First-principles data

| crystal | symmetry | case | functional | remark | result |
|---|---|---|---|---|---|
| InGa6P7 | R3m | -2% biaxial strain in the (0001) plane | DSH+SOC | - | calculated minimum direct band gap 2.218 eV |
| MnGa2S4 | I-4 | +1.5% biaxial strain in the (001) plane | hybrid DFT (HSE06) | - | magnetic moment 0.71 μB per atom |
| SiSSe | I212121 | - | DFT (r2SCAN) | - | calculated minimum direct band gap 2.953 eV |
| Ta2P3 | P-6m2 | - | HSE12s | without LO-TO splitting | maximum zone-center phonon frequency (no LO-TO splitting) 561 cm⁻¹ |
| Li2CdI4 | P-42m | - | DFT (PBEsol) | - | effective mass of electrons 0.28 mₑ |
| Cd5HgSe2Te4 | C2 | - | DFT (r2SCAN) | - | mean atomic volume 33.1 Å3/atom |
| ScGaAl2N4 | Cmmm | +1.5% strain applied along the [100] axis | PET-OMAD-S (machine-learned potential) | - | lowest optical phonon frequency at Γ (imaginary shown as negative) 174.3 cm⁻¹ |
| Ba6InGaO10 | I-42m | - | r²SCAN+D3(BJ) | - | mean atomic volume 17.5 Å3/atom |
| AsNS2F6 | C2/m | pressurized to 1 GPa | HSE06+D3(BJ) | without LO-TO splitting | maximum zone-center phonon frequency (no LO-TO splitting) 1578 cm⁻¹ |
| BaIn2TeSe3 | C2 | - | r²SCAN+SOC | - | effective mass of electrons 0.34 mₑ |
| Ba2Hg3Ga | Pmm2 | on the lattice of Ba2Ag3Ga | BEEF-vdW | doubtful | DOS near E_F (about ±0.2 eV) 0.742 states/eV per atom |
| ordered Ta0.5Nb0.5Bi | Pmm2 | - | HISS | - | calculated bandgap 0.00 eV |
| FrK2TaO4 | I-42m | - | mBJ | - | effective mass of electrons 0.55 mₑ |
| BaCu2Al | R-3m | +1.5% strain applied along the [0001] axis | DFT (PBEsol) | without LO-TO splitting | maximum zone-center phonon frequency (no LO-TO splitting) 324 cm⁻¹ |
| ZrNiAs | P63/mmc | - | AM05 | - | DOS near E_F (about ±0.2 eV) 0.659 states/eV per atom |
| ordered In0.2Ga0.8P | I-4 | - | PET-OMAD-S (machine-learned potential) | - | G_H 39.91 GPa; modulus of elasticity (Hill average) 101.8 GPa; second-order elastic constant C11 120.4 GPa; second-order elastic constant C12 48.46 GPa; second-order elastic constant C13 57.83 GPa; second-order elastic constant C33 110.9 GPa |